Simulation summary

| crystal | symmetry | system | functional | result |
|---|---|---|---|---|
| ordered Sn₀.₀₆₂₅Ge₀.₅₆₂₅Si₀.₃₇₅ | P3m1 | - | PET-MAD-S 1.6 (machine-learned potential) | C44 35.58 GPa |
| Sn₂GePb | P4̄m2 | - | PET-MAD-S 1.6 (machine-learned potential) | C44 23.97 GPa; polycrystalline Poisson's ratio ν (Hill average) 0.314; isotropic aggregate VP 3.254 km/s; transverse wave speed cT in a polycrystalline solid 1.694 km/s; θD^el 174.8 K |
| Zn₃S₂Te | P3m1 | - | PET-OMAD-S (machine-learned potential) | C44 22.82 GPa |
| LuLaSn₆ | P4/mmm | - | SevenNet-0 (machine-learned potential) | C44 14.29 GPa |
| ZrSiC₂ | P6₃mc | - | PET-OMAD-S (machine-learned potential) | C44 23.71 GPa; polycrystalline Poisson's ratio ν (Hill average) 0.352; isotropic aggregate VP 7.166 km/s; transverse wave speed cT in a polycrystalline solid 3.422 km/s; θD^el 484.5 K |
| ordered Zr₀.₅Ti₀.₅S₂ | P3̄m1 | - | DFT-LDA | C44 19.65 GPa; polycrystalline Poisson's ratio ν (Hill average) 0.197 |
| K5NBr2 | P4/mmm | - | SevenNet-0 (machine-learned potential) | C44 1.62 GPa |
| PbAs2O6 | P-31m | on the lattice of HgAs2O6 | MACE-MPA-0 (machine-learned potential) | C44 70.39 GPa; polycrystalline Poisson's ratio ν (Hill average) 0.324; isotropic aggregate VP 6.109 km/s; transverse wave speed cT in a polycrystalline solid 3.116 km/s; θD^el 452.6 K |